* C interstitial near the interface of SiO2 on the (0001) and (000-1) faces of 4H-SiC, model 3, 4.9 Å into the amorphous SiO2 from interface 1, the Si face, (0001), of 4H-SiC against SiO2, bonded to 1 O + 1 Si at charge +2, bonded to 1 O + 2 Si at charge -1: DFT (r2SCAN) (remark: one site in one model; includes a wider rearrangement of the stack; the same calculation in HSE06 missed its lab check) effective U for charge state 0 2.31 eV
* an N vacancy near the interface of SiO2 on the polar faces of GaN, 5.9 Å into the GaN from interface 2, the N face, (000-1), of GaN against SiO2, at a site bonded to 4 Ga: hybrid DFT (HSE06) (remark: one site in one model; not converged with the cell's size; this method missed its lab check) effective U for charge state +2 -0.10 eV
* N_O defect near the interface between amorphous HfO2 and the amorphous InGaZn4O7 beneath it, 6.5 Å deep in the a-InGaZn4O7 layer measured from interface 2, bonded to 1 Ga, 1 In and 2 Zn: TASK (remark: one site in one model; includes a wider rearrangement of the stack; not converged with the cell's size; an unsure charge correction; the same calculation in HSE06 missed its lab check) effective U for charge state +4 -0.54 eV, effective U for charge state +3 1.40 eV, effective U for charge state +2 -0.75 eV
* H_i near the o-HfO2(100)/a-SiO2 interface, depth 4.0 Å in o-HfO2 (from interface 2), 1 O neighbours at q = +1, 3 Hf neighbours at q = -2: DFT (r2SCAN) (remark: one site in one model; the H stays a proton, with its electrons on the stack's own atoms; the same calculation in HSE06 missed its lab check) effective U for charge state 0 -2.86 eV
* O interstitial near the amorphous HfO2/amorphous In2O3 interface, at a depth of 2.5 Å in amorphous HfO2 from interface 1, bonded to 2 Hf + 1 O for q = +2 and to 3 Hf for q = -2: HISS (remark: one site in one model; its depth differs with its charge; the same calculation in HSE06 missed its lab check) effective U for charge state +1 -1.13 eV
* interstitial O near the interface of Si2N2O on Si(001), 4.4 Å into the amorphous Si2N2O from interface 1, bonded to 2 Si at charge 0, bonded to 3 Si at charge -2: DFT (r2SCAN) (remark: one site in one model; includes a wider rearrangement of the stack; not converged with the cell's size; the same calculation in HSE06 missed its lab check) effective U for charge state -1 -2.11 eV
* near-interfacial C-site Si in the Al2O3/4H-SiC(0001) system, d = 0.5 Å into 4H-SiC at interface 2 (C face (000-1) facing Al2O3), bonds to 1 O + 3 Si: TASK (remark: one site in one model; not converged with the cell's size; the same calculation in HSE06 missed its lab check) effective U for charge state +1 0.41 eV
* an In vacancy near the interface of Al2O3 on In0.5Ga0.5As(110), 7.0 Å into the In0.5Ga0.5As from interface 2, the lower (110) face of In0.5Ga0.5As against Al2O3, at a site bonded to 4 As: hybrid DFT (HSE06) (remark: one site in one model; the defect moves or rebonds away from this site; this method missed its lab check) effective U for charge state +2 -0.61 eV, effective U for charge state +1 0.98 eV, effective U for charge state 0 -0.45 eV
* N on O's site near the interface of Al2O3 on Al0.25Ga0.75N(0001), 1.7 Å into the amorphous Al2O3 from interface 2, the N face, (000-1), of Al0.25Ga0.75N against Al2O3, at a site bonded to 3 Al: hybrid DFT (HSE06) (remark: one site in one model; a lower electronic state wasn't relaxed; includes a wider rearrangement of the stack; not converged with the cell's size; this method missed its lab check) effective U for charge state +2 1.17 eV
* an O vacancy near the interface of HfSiO4 on Si(001), 7.4 Å into the amorphous HfSiO4 from interface 2, the lower (001) face of Si against HfSiO4, at a site bonded to 1 Hf + 1 Si: TASK (remark: one site in one model; not converged with the cell's size; a lower structure may be missing; the same calculation in HSE06 missed its lab check) effective U for charge state +1 -0.45 eV
* interstitial Si near the interface of Si4O5N2 on Si(001), 0.3 Å from interface 1 on the a-Si4O5N2 side, q = +2: 1 N + 3 Si neighbours, q = -2: 1 O + 2 Si neighbours: TASK (remark: one site in one model; includes a wider rearrangement of the stack; the defect moves or rebonds away from this site; a charge may be bound only by the small cell; the same calculation in HSE06 missed its lab check) effective U for charge state -1 -0.61 eV
* In on P's site near the interface of Al2O3 on In-terminated InP(001), 7.8 Å into the InP from interface 2, the lower cation-terminated (001) face of InP against Al2O3, at a site bonded to 4 In: TASK (remark: one site in one model; includes a wider rearrangement of the stack; the same calculation in HSE06 missed its lab check) effective U for charge state +2 0.36 eV
* Al_Zr defect near the interface between amorphous ZrO2 and the amorphous Al2O3 beneath it, d = 2.7 Å from interface 1 into a-ZrO2, local coordination 8 × O: hybrid DFT (HSE06) (remark: one site in one model; includes a wider rearrangement of the stack; involves a charge at which the stack's own anions bond to each other; not converged with the cell's size; this method missed its lab check) effective U for charge state 0 -0.75 eV
* H at an interstitial site near the interface between the MoS2 monolayer and its amorphous SiO2 overlayer, ML MoS2, d = 0.4 Å from interface 2, coordinated by 1 O for q = +1 and by 1 S for q = -1: HISS (remark: one site in one model; not converged with the cell's size; its depth differs with its charge; the same calculation in HSE06 missed its lab check) effective U for charge state 0 0.33 eV
* V_In near the In0.5Ga0.5As/InP(001) interface, with the In0.5Ga0.5As pseudomorphic, 3.7 Å into the InP from interface 1, site bonded to 4 P: HISS (remark: one site in one model; the defect moves or rebonds away from this site; not converged with the cell's size; the same calculation in HSE06 missed its lab check) effective U for charge state 0 0.02 eV, effective U for charge state -1 -0.62 eV, effective U for charge state -2 0.44 eV
* interstitial H near the interface of SiO2 on Ge(001), 1.0 Å into the amorphous SiO2 from interface 2, bonded to 1 O at charge +1, bonded to 1 O at charge -1: DFT (r2SCAN) (remark: one site in one model; includes a wider rearrangement of the stack; the H stays a proton, with its electrons on the stack's own atoms; the same calculation in HSE06 missed its lab check) effective U for charge state 0 0.18 eV